First-principles data

When the (10-10) Cr₄Mo₃V₂ surface (space group #164) (3.6 Å thick layer) is calculated with HSEsol (remark: doubtful: it includes the strain energy of another functional's geometry), the E_surf is 3.51 J m-2.
We ran PBEsol on the (0001) Ni₂CoFe₂ surface (space group #166) (10.1 Å thick layer) and found that its E_surf is 2.10 J m-2.
When the (10-10) AgSc₆Te₂ surface (space group #189) (13.5 Å thick layer) is calculated with PET-OMat-S (machine-learned potential), the E_surf is 0.79 J m-2.
We ran r2SCAN on the (110) ordered NiGa₀.₈Al₀.₂ surface (space group #123) (4.1 Å thick layer) and found that its E_surf is 1.38 J m-2.
We ran TM on the (100) surface of Hf2Au3 (space group P4/nmm) (7.0 Å film) (remark: doubtful: it includes the strain energy of another functional's geometry) and found that its E_surf is 2.32 J m-2.
We ran r2SCAN+SOC on the (11-20) AlGaPdLa surface (space group #160) (8.5 Å thick layer) and found that its E_surf is 1.27 J m-2.
We ran r2SCAN on the (110) half-Heusler IrTiAs surface (4.2 Å thick layer) and found that its E_surf is 1.86 J m-2.
We ran LDA on the (11-20) Y₂MgS₃ surface (space group #164) (7.6 Å thick layer) (remark: doubtful: it includes the strain energy of another functional's geometry) and found that its E_surf is 1.26 J m-2.
We ran HSE06 on the (110) surface of HfAlC2 (space group P4/mmm) (9.0 Å film) (remark: doubtful: it includes the strain energy of another functional's geometry) and found that its E_surf is 1.31 J m-2.
We ran SevenNet-0 (machine-learned potential) on the (100) surface of ZnGeO3 (space group Pnma) (5.1 Å film) and found that its E_surf is 0.65 J m-2.
We ran HSE03 on the (100) Sc₅PSe₄ surface (space group #87) (17.0 Å thick layer) (remark: doubtful: it includes the strain energy of another functional's geometry) and found that its E_surf is 0.91 J m-2.
We ran HISS on the (100) NiPdCaP₂ surface (space group #119) (6.0 Å thick layer) (remark: doubtful: it includes the strain energy of another functional's geometry) and found that its E_surf is 1.10 J m-2.
We ran PBEsol on the (100) Pd₃Co₄ surface (space group #71) (6.5 Å thick layer) and found that its E_surf is 2.20 J m-2.
When the (110) NiPt₂Fe₃ surface (space group #123) (11.2 Å thick layer) is calculated with PBEsol, the E_surf is 2.48 J m-2.
When the (110) surface of MgYPdAu (space group F-43m) (11.9 Å film) is calculated with optB86b-vdW (remark: doubtful: it includes the strain energy of another functional's geometry), the E_surf is 1.20 J m-2.
We ran r2SCAN on the (100) InPt₂Ca₂ surface (space group #15) (14.5 Å thick layer) and found that its E_surf is 1.08 J m-2.
When the (100) FeCa₄O₅ surface (space group #87) (3.7 Å thick layer) is calculated with MACE-MPA-0 (machine-learned potential), the E_surf is 0.90 J m-2.
When the (110) facet of cesium hexafluoroplatinate(IV) (Cs₂PtF₆) (space group #225) (6.3 Å thick layer) is calculated with r2SCAN, the E_surf is 0.16 J m-2.
We ran PBEsol on the (010) CdMg₅S₆ surface (space group #12) (16.6 Å thick layer) and found that its E_surf is 0.99 J m-2.
When the (100) Co₂BaGe₂ surface (space group #139) (7.9 Å thick layer) is calculated with HSE06 (remark: doubtful: it includes the strain energy of another functional's geometry), the E_surf is 1.17 J m-2.
When the (101) surface of Zr2TiO6 (space group P42/mnm) (8.5 Å film) is calculated with HISS (remark: doubtful: it includes the strain energy of another functional's geometry), the E_surf is 1.29 J m-2.
We ran BLYP on the (100) FeLaCN surface (space group #129) (5.4 Å thick layer) (remark: doubtful: it includes the strain energy of another functional's geometry) and found that its E_surf is 1.46 J m-2.
We ran HSE06 on the (11-20) surface of ScPdSi (space group P-6m2) (10.6 Å film) (remark: doubtful: it includes the strain energy of another functional's geometry) and found that its E_surf is 1.67 J m-2.
We ran HSE06 on the (010) GaPdMg surface (space group #62) (8.3 Å thick layer) (remark: doubtful: it includes the strain energy of another functional's geometry) and found that its E_surf is 1.15 J m-2.
When the (110) ordered TaW₀.₂Mo₀.₈ surface (space group #123) (9.0 Å thick layer) is calculated with HSE06 (remark: doubtful: it includes the strain energy of another functional's geometry), the E_surf is 3.00 J m-2.
When the (001) B19 IrW surface (space group #51) (19.2 Å thick layer) is calculated with PET-OMat-S (machine-learned potential), the E_surf is 2.46 J m-2.
When the (11-20) surface of In5N4P (space group R3m) (3.6 Å film) is calculated with PET-OMAD-S (machine-learned potential), the E_surf is 0.86 J m-2.
We ran PET-MAD-S 1.6 (machine-learned potential) on the (001) Sn₂In₂Mg₅ surface (space group #12) (18.5 Å thick layer) and found that its E_surf is 0.66 J m-2.
When the (100) NiPdCo₂ surface (space group #119) (3.6 Å thick layer) is calculated with BLYP (remark: doubtful: it includes the strain energy of another functional's geometry), the E_surf is 1.48 J m-2.
When the (010) Ga₂ZnSr₂ surface (space group #12) (4.7 Å thick layer) is calculated with HSE06 (remark: doubtful: it includes the strain energy of another functional's geometry), the E_surf is 0.65 J m-2.
When the (110) surface of CsBaIrH6 (space group F-43m) (11.7 Å film) is calculated with r2SCAN, the E_surf is 0.24 J m-2.
We ran MS1 on the (110) BiGaPt₂Hf₂ surface (space group #122) (6.7 Å thick layer) (remark: doubtful: it includes the strain energy of another functional's geometry) and found that its E_surf is 1.72 J m-2.